* silanol-terminated SiO2 (α-cristobalite, (101) face) with 4.9 single ≡Si–OH sites per nm², C atom (in C8H19HfN2O2; bonded to 3 H and C; C-C 1.53 Å; one of 2 alike) of the adsorbed product of the step O-Hf(NEtMe)3* + AcOH → O-Hf(NEtMe)2(OAc)* + HNEtMe (earlier: Hf(NEtMe)4 binds at O-H and loses NEtMe as HNEtMe), adsorbate coverage of 0.61 per nm²: HSE06 ΔSCF on r2SCAN+rVV10 geometries (remark: its lab check passed, but had no case like this; the product may have lower forms) C 1s binding energy (referenced to the vacuum level of the adsorbate-free surface, calibrated to one measured line) 289.69 eV